{"compound": "Mn5H2F8", "space_group": "C2/m, #12", "method": "r²SCAN+U", "largest atomic moment [μB]": 4.26, "magnetisation [T]": 0.00, "lead of parallel spins over the best other order [meV per magnetic atom]": -52}
{"compound": "Fe9Ga2Ge3Te8", "space_group": "P-6m2", "method": "r2SCAN", "remark": "the magnetic order is undecided", "largest atomic moment [μB]": 2.81, "magnetisation [T]": 0.50, "size of the spin polarisation at Fermi level [%]": 29, "lead of parallel spins over the best other order [meV per magnetic atom]": 0.0}
{"compound": "higher manganese silicide Mn4Si7", "method": "r²SCAN+rVV10", "largest atomic moment [μB]": 0.54, "magnetisation [T]": 0.00}
{"compound": "K4NbO4", "space_group": "P-421c, #114", "method": "r2SCAN", "remark": "the magnetic order is undecided", "largest atomic moment [μB]": 0.01, "magnetisation [T]": 0.02, "size of the spin polarisation at Fermi level [%]": 29}
{"compound": "Cu3OF4", "space_group": "C2/c, #15", "method": "HSE06", "largest atomic moment [μB]": 0.82, "magnetisation [T]": 0.00, "lead of parallel spins over the best other order [meV per magnetic atom]": -21}
{"compound": "Gd2Y2O4TeF2", "space_group": "I4/mmm, #139", "method": "HSE06", "remark": "the magnetic order is undecided", "largest atomic moment [μB]": 6.87, "magnetisation [T]": 0.91, "lead of parallel spins over the best other order [meV per magnetic atom]": 0.0}
{"compound": "manganese tetraboride (MnB4)", "space_group": "Pnnm, #58", "method": "r2SCAN", "largest atomic moment [μB]": 0.73, "magnetisation [T]": 0.00, "size of the spin polarisation at Fermi level [%]": 0.00, "lead of parallel spins over the best other order [meV per magnetic atom]": -15}
{"compound": "Mn6Co5Ge", "space_group": "Cmmm, #65", "method": "r2SCAN", "largest atomic moment [μB]": 3.23, "magnetisation [T]": 2.13, "size of the spin polarisation at Fermi level [%]": 12, "lead of parallel spins over the best other order [meV per magnetic atom]": 75}
{"compound": "Sr2IrTeO6", "space_group": "C2/m", "method": "r2SCAN", "largest atomic moment [μB]": 0.24, "magnetisation [T]": 0.06, "size of the spin polarisation at Fermi level [%]": 10, "lead of parallel spins over the best other order [meV per magnetic atom]": 11}
{"compound": "LiMoOF4", "space_group": "P4/n, #85", "method": "r²SCAN+U+rVV10", "largest atomic moment [μB]": 0.44, "magnetisation [T]": 0.00, "lead of parallel spins over the best other order [meV per magnetic atom]": -1}
{"compound": "Os11IrSi12", "space_group": "P3, #143", "method": "r2SCAN", "remark": "the magnetic order is undecided", "largest atomic moment [μB]": 0.17, "magnetisation [T]": 0.03, "size of the spin polarisation at Fermi level [%]": 77, "lead of parallel spins over the best other order [meV per magnetic atom]": 1}
{"compound": "RaFe2As2", "space_group": "I4/mmm, #139", "method": "r2SCAN", "largest atomic moment [μB]": 2.94, "magnetisation [T]": 0.00, "size of the spin polarisation at Fermi level [%]": 0.00, "lead of parallel spins over the best other order [meV per magnetic atom]": -301}